Simulation summary

## nickel ditelluride (#58)
DFT (LDA) results
electronic density of states near the Fermi level (within about 0.2 eV): 0.589 states/eV per atom

## Mo1 Sb1 Si1 (#129)
DFT (r2SCAN) results
ρλ product along [001]: 25.05 10⁻¹⁶ Ω m²

## Ni1 Pt1 V6 (#200), on the lattice of Ta6NiPt
DFT (r2SCAN) results
electronic density of states near the Fermi level (within about 0.2 eV): 1.623 states/eV per atom

## Au1 Cs2 Cu1 O4 (#38)
MACE-MPA-0+D3(BJ) (machine-learned potential) results
remark: doubtful: it relaxed to a cell whose proportions differ from the given one's by over 8%
atomic volume: 22.7 Å³ per atom

## B4 Lu1 Y3 (#8)
WC results
remark: doubtful: it includes the strain energy of another functional's geometry
mixing energy relative to YB and LuB in the Cmcm structure: 3.910 meV/atom

## Ga1 In2 P3 (#119), -0.75% biaxial strain in the (001) plane
DFT (LDA) results
atomic volume: 22.8 Å³ per atom

## Ba3 Ge2 Mg1 (#224)
DFT (PBEsol) results
atomic volume: 37.2 Å³ per atom

## Ba1 Mg1 O8 Si2 Sr2 (#164)
DFT (LDA) results
atomic volume: 12.6 Å³ per atom